According to DD-r²SCAN, Ga on Si's site next to Sc on Si's site in 4H-SiC (P63mc) (in its lowest form at each charge) (remark: not checked against measurements) has a charge-state -1 relaxation volume, Fermi level pinned to the valence band edge of 13.5 Å³, a relaxation volume at charge -1, Fermi level at the bottom of the conduction band of 13.0 Å³, a change in formation energy per unit tensile biaxial strain in the (001) plane for charge state -1 with the Fermi level at the valence band maximum of -402 meV/%, a minimum ∂E_form/∂ε over orientations, uniaxial tension along [100] with lateral relaxation, charge state -1, Fermi level at E_v of -167 meV/% and a formation energy change per unit tensile strain under [100] uniaxial stress, highest value over orientations, q = -1, E_F at the valence band maximum of -157 meV/%. According to DD-r²SCAN, Al on Hf's site next to Ba on Hf's site in monoclinic HfO2 (P21/c) (in its lowest form at each charge) (remark: not checked against measurements) has a charge-state -3 relaxation volume, Fermi level pinned to the valence band edge of 18.1 Å³, a relaxation volume at charge -3, Fermi level at the bottom of the conduction band of 14.4 Å³, a change in formation energy per unit tensile biaxial strain in the (001) plane for charge state -3 with the Fermi level at the valence band maximum of -288 meV/% and a dE^f/dε under [100] uniaxial tension, charge state -3, E_F = E_V of -239 meV/%.